[r2SCAN molecular dynamics] rearranged form of amorphous Si3N4 with NH2 and NH, one impact of a neutral 25 eV He atom, incident along the normal, on a line that passes 1.12 Å from N 4.2 Å below the top and 0.41 Å from Si 5.2 Å below the top, slab at 0 K, depths below the host's highest atom, negative above it (remark: the pseudopotentials make the closest collision's repulsion too low; one trajectory, not a mean; a learned potential made the glass): projectile kinetic energy at 54.3 fs = 13.63 eV